With r2SCAN, we obtain for the (001) surface of Pd2IrSbTe2 (space group Pnma) a specific surface energy of 0.46 J/m2.